Calculated properties

Calculations on a scandium-on-lanthanum substitution in A-lanthanum sesquioxide (charge -1, spin 1/2, about Cs symmetry, nucleus: Sc with 4 O at 2.00 to 2.02 Å, part of the defect, 3.52 Å from the atom with the most spin) with HSE (remark: the cell is far too small for this state) yield a local spin population from Voronoi analysis of 0.011 electrons, an atomic s spin population ρs (PAW sphere) of 0.001 electrons and a Nd↑ − Nd↓ in the atom's PAW sphere of 0.011 electrons. Calculations on the reaction Rh(EtCp)(cod)* → Rh(cyclo[C(CHCH3)CHCHCHCH])(cod)* + H* on Rh(211) precovered with 1.1 (EtCp) per nm² (1.78 nm² cell, cod: 1,5-cyclooctadiene) with harmonic transition-state theory on rev-vdW-DF2 (remark: this method missed its lab check on clean surfaces' barriers; an adsorbate's ring lies on the surface, and has nearly left its metal; may be too fast, as any rise to the separated fragments isn't counted) yield a lg(k_fwd/s⁻¹) at 200 °C of 6.6, a lg(k_fwd/s⁻¹) at 300 °C of 7.5 and a lg(k_fwd/s⁻¹) at 400 °C of 8.2.